First-principles data

Formula; Space group; Functional; net spin moment [μ_B/atom]
KCr2O4; P2/m, No. 10; r2SCAN+U; 0.71